Calculated properties

r2SCAN+rVV10 run on As₄B₄S₇ (P1̄) finished: calculated least direct gap = 2.16 eV
r²SCAN run on AgO₈ScW₂ (C2/c) finished: calculated least direct gap = 2.39 eV
r2SCAN+rVV10 run on MoS₈Se₆W₆ (R3) finished: magnetic moment = 0.00 μB per atom
r²SCAN run on FeNiSi₄ (I4₁/amd) finished: magnetic moment = 0.00 μB per atom
GGA-PBEsol run on TaNb11Si11B (Amm2) finished: volume = 14.8 Å³ per atom
RPA, on RPBE's structures run on Cu₂IrZn (R3m), (0001) face, sites: 1 finished: adsorption energy of CO in the RPA = -0.69 eV
r²SCAN run on cubic lithium zinc antimonide finished: magnetic moment = 0.00 μB per atom
HSE run on N₄OsSr₄ (P1̄) finished: calculated band gap = 0.50 eV
r²SCAN run on Ag₂Ba₃ (R3̄) finished: volume = 41.4 Å³ per atom
r2SCANh run on Ge₇S₃₂SeSi₈ (P2) finished: magnetic moment = 0.00 μB per atom
HSE06 with spin-orbit coupling where it matters, at 300 K run on AgIn3P2Te2 (P-4m2) finished: density-of-states mass of the holes in HSE06 = 0.30 mₑ
r2SCAN, averaged at 300 K, over all directions run on lithium gallium sulfide (LiGaS₂) (Pna2₁) finished: mean hole mass = 1.17 mₑ